[HSE06] Zr3Ag5 in P4/mmm, (110) surface, 7.1 Å film: work function = 4.06 eV
[PBEsol] V2Pt9Au in No. 123, neutral Pt vacancy defect (site 3 of 4), 24-site supercell (remark: doubtful): net spin moment of the cell = 0.830 μB
[LDA] ScIn2N3(010) surface in No. 71, slab thickness = 9.3 Å (remark: doubtful: it includes the strain energy of another functional's geometry): surface energy = 1.10 J/m2
[LDA] TaNiGa in I4mm, (110) surface, 12.1 Å film (remark: doubtful: it includes the strain energy of another functional's geometry): surface energy = 2.21 J/m2